Computed values

1. gas-phase reaction Cr(hfac)3 → Cr(hfac)2 + hfac, hfac: hexafluoroacetylacetonato: PBE0-D3(BJ) Cr-O distance to the leaving ligand in the reactant 1.969 Å, total Wiberg-Mayer bond order to the leaving ligand 0.79, Bader charge on the leaving ligand in the reactant -0.66 e, electronic dissociation energy to unrelaxed fragments 468 kJ/mol